DFT results

As3GaIn2(100) surface [I-4m2], d_slab = 4.2 Å
functional: HSE06
electron affinity: 3.57 eV

Sn3Te2 [P21/m]
functional: PBE
shortest distance between two atoms: 3.058 Å

rutile titanium(IV) oxide [P42/mnm]
functional: PBE
mean electronic relative permittivity: 7.928
long-wavelength refractive index (mean over directions): 2.816
expt.: electronic permittivity 7 (rutile), refractive index 2.9 (rutile, larger of the two principal indices)

STeZn2(11-20) surface [P3m1], d_slab = 6.1 Å
functional: LDA
ionization potential: 5.72 eV

CGe2Si [Pmm2]
functional: PBE
density of states within about 0.4 eV of the Fermi level: 0.238 states/eV per atom

Ga3PtY(100) surface [I-4m2], d_slab = 8.1 Å
functional: PBEsol
mean distance to the nearest neighbour: 2.610 Å
distance between the film's outermost nuclei: 6.947 Å
shortest distance between two atoms: 2.453 Å

elemental silicon [Cmcm]
functional: LDA
highest zone-centre vibration of the computed cell: 514.5 cm⁻¹

PtS4Sn, 2D sheet
functional: r²SCAN+rVV10
ionization potential: 6.42 eV

m-hafnium dioxide(010) surface, d_slab = 7.7 Å
functional: optB88-vdW
ionization potential: 3.85 eV

Ge2PbSi [Pmm2], gallium substituting for lead, 1 out of 8
functional: PBE
lattice constant a: 4.163 Å
lattice constant b: 4.217 Å
lattice constant c: 6.058 Å
mean distance from the doped site to its 4 nearest neighbours: 2.472 Å
change in volume per atom: -2.189 %

chromic anhydride [Ama2], nitrogen substituting for oxygen (site 2 of 3), 16.7% N-doped
functional: rVV10
theoretical gap between filled and empty levels: 0.274 eV

Ge2N2O [Cmc21], hydrogen substituting for oxygen, 16.7% H-doped
functional: PBEsol
net spin moment of the cell: 0.989 μB
largest spin moment on one atom: 0.203 μB

orthorhombic tridymite (silicon(IV) oxide) [C2221], (110) surface, d_slab = 4.4 Å
functional: HSE06
theoretical band gap: 7.24 eV
expt.: bulk SiO2 (amorphous, fused silica): band gap 8.9 eV

BBr2NY2, oxygen substituting for nitrogen in a sheet, 1 out of 4
functional: PBE
density of states within about 0.4 eV of the Fermi level: 0.264 states/eV per atom

AlAs2Ga4P2Sb [Cm]
functional: SevenNet-l3i5 (machine-learned potential)
volume: 23.5 Å³ per atom

CdS3Zn2 [I-4m2]
functional: LDA
volume: 20.6 Å³ per atom

Al2PAs [P-4m2]
functional: PBE
volume: 22.2 Å³ per atom

CGeSi2(100) surface [Pmn21], d_slab = 6.6 Å
functional: PBEsol
theoretical smallest direct gap: 0.688 eV

Br2ClCsPb [P4/mmm]
functional: PBE
mean electron effective mass: 0.23 electron masses

trigonal tellurium [P3221], substitutional antimony dopant, 11.1% Sb-doped
functional: r²SCAN+D3(BJ)
theoretical gap between filled and empty levels: 0.000 eV

H6Na2O10SSe [P1]
functional: PBEsol
bulk modulus: 25 GPa

Pt3Se4Te2 [C2/m]
functional: PBE
lattice constant a: 6.743 Å
lattice constant b: 11.67 Å
lattice constant c: 5.375 Å
density: 9.079 g/cm³
mean distance to the nearest neighbour: 2.584 Å
β of the conventional cell: 91.34 °

PtSe4Sn [P2/m], 2D sheet, 1 monolayer
functional: LDA
theoretical smallest direct gap: 1.236 eV

AsGa2In2Sb3 [P1], neutral gallium-site vacancy (next to 4 Sb), 32 atoms/cell
functional: r²SCAN+D4
remark: doubtful
net spin moment of the cell: 0.500 μB
largest spin moment on one atom: 0.157 μB